{"compound": "amorphous InGaZnO4 of low density (5.24 g/cm³)", "system": "Zn atom (bonded to 4 O at 1.87 to 2.24 Å), defect-free, quenched sample 1", "method": "HSE06 on r²SCAN geometries", "remark": "such values missed their lab check; a learned potential made the glass", "quadrupole coupling C_Q of ⁶⁷Zn [MHz]": 30.3}
{"compound": "amorphous indium gallium zinc oxide with an atomic ratio of In:Ga:Zn = 5:1:3", "system": "Zn atom (neighbours O at 1.93, 1.97, 2.01 and 2.02 Å; nearest metal In at 3.05 Å; 2.17 Å from the defect) at interstitial H (charge +1; as a hydroxyl; nearest metals Zn at 2.2 Å, Ga at 2.5 Å, In at 2.7 Å, In at 2.7 Å and In at 2.7 Å)", "method": "LAK on r²SCAN geometries", "remark": "such values missed their lab check; a learned potential made the glass; the structure isn't a minimum in HSE06", "quadrupole coupling C_Q of ⁶⁷Zn [MHz]": -18.9, "field-gradient asymmetry η": 0.40}
{"compound": "amorphous indium gallium zinc oxide with an atomic ratio of In:Ga:Zn = 1:1:2", "system": "Zn atom (bonded to 4 O; 1.79 Å from the defect) at an O vacancy (charge +2; the missing O was bonded to 1 In, 1 Ga and 2 Zn; nearest metals Zn at 1.8 Å, In at 2.3 Å, Zn at 2.5 Å, Zn at 3.0 Å and Ga at 3.1 Å)", "method": "LAK on r²SCAN geometries", "remark": "such values missed their lab check; a learned potential made the glass; includes a lasting rearrangement of the glass", "quadrupole coupling C_Q of ⁶⁷Zn [MHz]": 36.7}
{"compound": "amorphous indium gallium zinc oxide with an atomic ratio of In:Ga:Zn = 1:3:6", "system": "Zn atom (bonded to 4 O at 1.95 to 2.13 Å), defect-free, melt-quenched sample 4", "method": "LAK on r²SCAN geometries", "remark": "such values missed their lab check; a learned potential made the glass", "quadrupole coupling C_Q of ⁶⁷Zn [MHz]": -22.8}
{"compound": "In-Zn-O in the amorphous phase (In:Zn at. ratio 1:3)", "system": "Zn atom (bonded to 4 O at 1.90 to 2.20 Å), defect-free, melt-quenched sample 1", "method": "r2SCAN", "remark": "such values missed their lab check; a learned potential made the glass", "quadrupole coupling C_Q of ⁶⁷Zn [MHz]": 25.2, "field-gradient asymmetry η": 0.22}
{"compound": "amorphous indium gallium zinc oxide with an atomic ratio of In:Ga:Zn = 5:1:6", "system": "Zn atom (bonded to 5 O; 3.23 Å from the defect) at interstitial H (charge -1; as H on metal; nearest metals In at 1.9 Å, In at 1.9 Å, In at 2.8 Å, Zn at 3.0 Å and Zn at 3.2 Å)", "method": "HSE06 on r²SCAN geometries", "remark": "such values missed their lab check; a learned potential made the glass; usually not the lowest form at this charge", "quadrupole coupling C_Q of ⁶⁷Zn [MHz]": -20.1}
{"compound": "amorphous indium gallium zinc oxide with an atomic ratio of In:Ga:Zn = 1:2:1", "system": "Zn atom (bonded to 5 O; 3.06 Å from the defect) at interstitial H (charge -1; as H on metal; nearest metals Zn at 1.7 Å, Ga at 1.9 Å, Ga at 2.5 Å, Ga at 2.8 Å and Zn at 3.1 Å)", "method": "HSE06 on r²SCAN geometries", "remark": "such values missed their lab check; a learned potential made the glass; usually not the lowest form at this charge; includes a lasting rearrangement of the glass", "quadrupole coupling C_Q of ⁶⁷Zn [MHz]": -19.1}
{"compound": "In-Zn-O in the amorphous phase (In:Zn at. ratio 5:1)", "system": "Zn atom (bonded to 3 O; to 4 O without the defect; 2.44 Å from the defect) at an O vacancy (charge +2; the missing O was bonded to 1 In and 2 Zn; nearest metals In at 2.4 Å, Zn at 2.4 Å, Zn at 2.7 Å, In at 3.6 Å and In at 3.7 Å)", "method": "LAK on r²SCAN geometries", "remark": "such values missed their lab check; a learned potential made the glass", "quadrupole coupling C_Q of ⁶⁷Zn [MHz]": 51.0}